According to DFT (PBEsol), AgTlVF6 in F-43m has an enthalpy of formation of -2.24 eV/atom.
At the DFT (r2SCAN) level, As1 Li1 S1 Se1 in Cm shows an enthalpy of formation of -0.69 eV/atom.
At the MACE-MPA-0 (machine-learned potential) level, Co1 Ni1 Pd1 Si6 in Imm2 shows an enthalpy of formation of -0.34 eV/atom.
At the MACE-MPA-0 (machine-learned potential) level, Ca2MgHgSb4 in I-4m2 shows an enthalpy of formation of -0.54 eV/atom.
According to DFT (LDA), aluminum telluride (Al$_2$Te$_3$) in I4$_1$md (remark: doubtful: it includes the strain energy of another functional's geometry) has an enthalpy of formation of -0.35 eV/atom. Experiment gives Al2Te3 (phase not stated) a formation enthalpy of -78 kcal/mol (298 K, combustion microbomb calorimetry).
According to MACE-MPA-0 (machine-learned potential), V8Ta in I4/mmm has an enthalpy of formation of 0.02 eV/atom.
According to r2SCAN+D3(BJ), Br2 Hf1 S2 in C2/m has an enthalpy of formation of -1.50 eV/atom.
At the DFT (r2SCAN) level, Li2 Se4 Sn1 Sr1 in I$\bar{4}$2m shows an enthalpy of formation of -1.33 eV/atom.